Calculated properties

Formula & Functional & Remark & Result \\
\hline
orthorhombic ZrO₂(110)/rhombohedral NdAlO₃(112̄0) interface & r2SCAN+rVV10 & - & work of separation 2.29 J/m²; shortest distance across 1.80 Å; interface dipole -1.51 eV \\
hexagonal BeO(101̄0)/cubic NaF(100) interface, fit 2 & r2SCAN+rVV10 & - & work of separation 0.711 J/m²; shortest distance across 1.64 Å; interface dipole 2.45 eV \\
tetragonal Pb₂ZrTiO₆(110) [perovskite (100)]/cubic ZrOS(100) interface & r2SCAN+rVV10 & - & work of separation 2.31 J/m²; shortest distance across 2.05 Å; interface dipole -0.771 eV \\
I41/a SrMoO4(001) on P-3m1 Rb2PtC2(10-10) & r2SCAN+rVV10 & - & work of separation 0.252 J/m²; shortest distance across 3.01 Å; interface dipole 1.25 eV \\
cubic Al(111)/orthorhombic Sr₂Si(010) interface & r2SCAN+rVV10 & this method failed a lab check: work of separation & work of separation 1.44 J/m² \\
monoclinic Pt₆Si₅(001)/monoclinic NbSb₂(101̄) interface & r2SCAN+rVV10 & - & work of separation 1.92 J/m²; shortest distance across 2.64 Å; contact potential 0.237 eV \\
tetragonal SmSF(001)/cubic NaCl(100) interface, fit 2 & r2SCAN+rVV10 & - & work of separation 0.229 J/m²; shortest distance across 3.01 Å; interface dipole 0.747 eV \\
cubic Ag(110)/cubic Cu₂O(110) interface, fit 2 & r2SCAN+rVV10 & this method failed a lab check: work of separation & work of separation 1.75 J/m² \\
hexagonal MgTe(112̄0)/rhombohedral Sr₃P₂O₈(011̄2) interface & r2SCAN+rVV10 & - & work of separation 0.616 J/m²; shortest distance across 1.94 Å; interface dipole 1.55 eV \\
I4/mcm Fe2B(001) on Pnma NiSi(001), fit 4 & r2SCAN+rVV10 & - & work of separation 3.56 J/m²; shortest distance across 2.05 Å; contact potential 0.888 eV \\
hexagonal Mg(0001)/hexagonal Ru(0001) interface & r2SCAN+rVV10 & - & work of separation 3.04 J/m²; shortest distance across 2.59 Å; contact potential -1.28 eV \\
cubic Co(110)/cubic Rb₂TeCl₆(110) interface, fit 4 & r2SCAN+rVV10 & this method failed a lab check: work of separation & work of separation 1.65 J/m² \\